r2SCAN on r2SCAN+rVV10 geometries predicts that free-standing Al₂O₃(001) (θ parent phase, C2/m, thickness of 6 cation layers) (Miller indices referred to a 11.8 × 2.9 × 5.6 Å cell, clean surface) (remark: not checked against measurements) has an energy of the crystal that it was cut from relative to the bulk α (corundum, R-3c) phase of 54.6 meV per cation.